DFT results

r²SCAN predicts that rhombohedral lithium antimonate (LiSbO3) in R-3, no. 148 has a formation enthalpy of -1.82 eV atom⁻¹.

r²SCAN gives TiNb3Al8 in P4/mmm a formation enthalpy of -0.42 eV atom⁻¹.

r²SCAN gives monoclinic SrY2Al8C8 in P2/m, no. 10 a formation enthalpy of -0.30 eV atom⁻¹.

r²SCAN gives tetragonal In7GaAl8As16 in P-4, no. 81 a formation enthalpy of -0.51 eV atom⁻¹.

r²SCAN gives CaLaRu2Ge2 in Pmma a formation enthalpy of -0.66 eV atom⁻¹.

r²SCAN gives tetragonal spinel zinc orthotitanate a formation enthalpy of -2.36 eV atom⁻¹. Experimentally, it has a formation enthalpy of -1649.8 kJ/mol (tetragonal, 298 K).

r2SCAN0 predicts that AgBiF4 in P4/mmm has a formation enthalpy of -2.15 eV atom⁻¹.

HSE gives tetragonal KMgP in P4/nmm, no. 129 a formation enthalpy of -0.74 eV atom⁻¹.

r2SCAN+rVV10 predicts that tetragonal GeSi2O6 in P4_2/mnm, no. 136 has a formation enthalpy of -2.58 eV atom⁻¹.

r²SCAN gives monoclinic aluminum tantalate (AlTaO4) in C2/m, no. 12 a formation enthalpy of -3.20 eV atom⁻¹.

r²SCAN gives tetragonal copper aluminum oxide (CuAlO2) in P4_12_12, no. 92 a formation enthalpy of -2.10 eV atom⁻¹.

r²SCAN predicts that triclinic Li6CdGe3Te2Se4S4 in P1, no. 1 has a formation enthalpy of -0.87 eV atom⁻¹.

r²SCAN gives monoclinic ordered Ta1.25Nb0.75C in Pm, no. 6 a formation enthalpy of -0.66 eV atom⁻¹.

r²SCAN gives cubic Nb3Ir2SnO in Fd-3m, no. 227 a formation enthalpy of -0.85 eV atom⁻¹.

r2SCAN+rVV10 gives rhombohedral silicon ditelluride (SiTe2) in R3, no. 146 a formation enthalpy of -0.04 eV atom⁻¹.

DFT-LDA predicts that Ti4CuAu3 in Pmm2 has a formation enthalpy of -0.36 eV atom⁻¹.

r2SCANh gives trigonal Ba7Al2Se9 in P312, no. 149 a formation enthalpy of -2.04 eV atom⁻¹.

r2SCAN+rVV10 predicts that trigonal In3TiSe3S2 in P-3, no. 147 has a formation enthalpy of -0.93 eV atom⁻¹.

r²SCAN gives monoclinic Cu2FeS3 in Cc, no. 9 a formation enthalpy of -0.44 eV atom⁻¹.

BEEF-vdW predicts that Li2Ca6NiCu3As6 in P-62m has a formation enthalpy of -0.86 eV atom⁻¹.

r²SCAN gives tetragonal Lu2Mg7Sn in P4/mmm, no. 123 a formation enthalpy of -0.12 eV atom⁻¹.

r²SCAN predicts that hexagonal Ta3IrAl2 in P6/mmm, no. 191 has a formation enthalpy of -0.37 eV atom⁻¹.

PBE0 gives orthorhombic zinc metatitanate (ZnTiO3) in Imma, no. 74 a formation enthalpy of -2.56 eV atom⁻¹. In experiments on ZnTiO3 (R-3), the formation enthalpy is -309.1 kcal/mol (298 K).

HSE predicts that monoclinic SrLa23V7BO48 in Pm, no. 6 has a formation enthalpy of -3.31 eV atom⁻¹.